Q: What does HSE06-D3(BJ)//r²SCAN+rVV10 give for the reaction N-H* + SbCl3 → N-SbCl2* + HCl (first ligand exchange) on beta-Si3N4 (0001) surface, 6.0 NH2/nm² + 6.0 NH/nm² (surface supercell of 1.50 nm²) (remark: not checked against measurements)?
A: The pre-reaction adsorption energy, negative when bound is -1.49 eV, the reaction energy from separated reactants to separated products is 0.10 eV and the best-site reaction energy including product desorption, from separated reactants to separated products (best of the sites found) is 0.04 eV.